Simulation summary

We ran DFT (LDA) on barium molybdate (I41/amd) (remark: doubtful) and found that its directional harmonic mean hole mass ⟨1/mh*⟩⁻¹ is 2.510 mₑ.

When Al5P2As3 (Imm2) is calculated with vdW-DF-C09, the directional harmonic mean hole mass ⟨1/mh*⟩⁻¹ is 0.322 mₑ.